First-principles data

Crystal & System & Theory & Remark & Bader charge of the attacked As [e] & Bader charge of the leaving As [e] & Bader charge of the molecule's attacking H [e] & Bader charge of the transferred H [e] \\
\hline
As₂Se₃ in the amorphous state & reaction As-As + H2 → As-H + H-As of one molecule with one As-As bond, at one 2.54 Å bond picked as typical, with the attacked As bonded to 2 Se and 1 As, and the leaving As to 2 Se and 1 As at angles of 86° and 96° to the bond, in the product & r2SCAN+rVV10 & a learned potential made the glass & 0.59 & 0.58 & -0.24 & -0.21 \\